Simulation summary

formula, space group, system, method, calculated energy gap [eV]
In4P3Sb, Amm2, -0.75% biaxial strain in the (100) plane, DFT (PBEsol), 0.0